| compound | space group | system | method | remark | formation energy [eV per atom] |
|---|---|---|---|---|---|
| Zr2NbSe3Te3 | P3m1, No. 156 | - | r2SCAN+rVV10 | - | -1.1 |
| PtAlNi | P3m1, No. 156 | - | r2SCAN+rVV10 | doubtful: it includes the strain energy of another functional's geometry | -0.4 |
| PtCu3Al4 | P4/mmm, No. 123 | - | LDA | doubtful: it includes the strain energy of another functional's geometry | -0.4 |
| Na3Cu3Zn2NiO6 | P31m | - | PBEsol | - | -0.9 |
| Y6WS12 | R-3, No. 148 | - | r2SCAN | - | -1.9 |
| TlBi2 | P6/mmm | - | SevenNet-0 (machine-learned potential) | - | 0.0 |
| Mg2InN | R-3m | - | PBEsol | - | -0.5 |
| NiFe | P4_2/mmc, No. 131 | initially P42/mmc | MS-B86bl | doubtful: it includes the strain energy of another functional's geometry | -0.1 |
| PtNiCu2Al6 | P3m1, No. 156 | - | r2SCAN | - | -0.6 |
| Zr6RuGa2 | P-62m, No. 189 | - | HSE06 | - | -0.5 |
| SrPtAl2 | P21/m | - | OFR2 | doubtful: it includes the strain energy of another functional's geometry | -0.8 |
| CaMnAu2 | Fm-3m, No. 225 | - | r2SCAN | - | -0.5 |
| Nb2AgCo3 | R-3m, No. 166 | - | PBEsol | - | 0.1 |
| TaMoRuRh5 | Pmm2, No. 25 | - | LDA | doubtful: it includes the strain energy of another functional's geometry | -0.4 |
| TaAsP | P2/c | - | PBEsol | - | -0.6 |
| InAlPAs | I4_1md, No. 109 | - | MS2 | doubtful: it includes the strain energy of another functional's geometry | -0.1 |
| ScTiPt | P-62m, No. 189 | - | optB86b-vdW | doubtful: it includes the strain energy of another functional's geometry | -0.9 |
| LuScNi2Ga4 | Amm2, No. 38 | - | HSE06 | doubtful: it includes the strain energy of another functional's geometry | -0.7 |
| Ba2In3GaO8 | P3, No. 143 | - | PBEsol | - | -1.9 |
| HfNbSnS6 | Cm, No. 8 | - | HSE06+D3(BJ) | doubtful: it includes the strain energy of another functional's geometry | -1.1 |
| MgLi5 | P-62m, No. 189 | - | MACE-MPA-0 (machine-learned potential) | - | 0.0 |
| TaNbN2 | Pmma, No. 51 | - | PBEsol | - | -1.3 |
| Ti2TaC | P63/mmc | - | optB88-vdW | - | -0.5 |
| Ti5Fe3 | Cmmm, No. 65 | - | LDA | - | -0.3 |